At the r2SCAN molecular dynamics level, the recoil ejection of HfF from the surface of reconstructed bare monoclinic HfO2(001) with O then replaced by 2 F at 11.4 per nm² (outward-normal kick to the whole HfF group incl. shared ligands, 2 Hf-O, 4 Hf-F and 1 F-Hf bonds to the surface, Hf 1.22 Å below the highest atom, 1.06 nm² cell, 0 K, one trajectory, 20.23 eV recoil, departing fragment = kicked atoms plus ligands that stayed on them, minus any that broke away) (remark: may be off, as the trajectory didn't conserve energy well) shows a magnetic moment within the departing fragment's atomic spheres (at 13.36 fs) of 0.00 μB, a magnetic moment within the departing fragment's atomic spheres (at 24.59 fs) of 0.00 μB, a magnetic moment within the departing fragment's atomic spheres (at 39.11 fs) of 0.00 μB, a magnetic moment within the departing fragment's atomic spheres (at 55.69 fs) of 0.00 μB, a magnetic moment within the departing fragment's atomic spheres (at 76.81 fs) of 0.00 μB and a magnetic moment within the departing fragment's atomic spheres (at 101.27 fs) of 0.00 μB.